First-principles data

DFT (r2SCAN) run on gamma-ZrCuLi2O4 finished: V/N = 10.0 Å^3/atom
DFT (r2SCAN) run on Mg5RhPt4 (P4/mmm), no spin finished: V/N = 15.3 Å^3/atom
r²SCAN+U run on Na3MnCl6 (P21/c) finished: V/N = 22.8 Å^3/atom
r²SCAN+U run on VLi2Cl4 (Imma, orthorhombic) finished: max. atomic moment = 2.50 μ_B, magnetization = 0.00 T, magnetic energy difference ΔE = E_other − EFM (lowest-energy other order) = -10 meV per magnetic atom
DFT (r2SCAN) run on Sn2Ru3NiMg2 (P-4m2, tetragonal) finished: V/N = 15.2 Å^3/atom
DFT (r2SCAN) run on Zn3S2O11Te (P1, triclinic) finished: E_form = -1.46 eV atom⁻¹
DD-r²SCANH with spin-orbit coupling run on Cu2Sr5F12 (I4/mmm, tetragonal) finished: Eg^dir − Eg (DD-r2SCANH) = 0.00 eV
hybrid DFT (HSE06) run on CsAuF4 (Immm) finished: calculated energy gap = 4.56 eV